Formula & Space group & Method & Energy of formation [eV/atom] \\
\hline
LuCu$_{2}$ & P6/mmm & DFT (PBE) & -0.25 \\